[DFT-r2SCAN] Ba2Li2N4U (No. 12): me* along b = 2.2 m_0, me* at 3° from the ab-plane normal = 2.9 m_0, effective mass of electrons at an angle of 3° to the crystallographic a axis = 7.0 m_0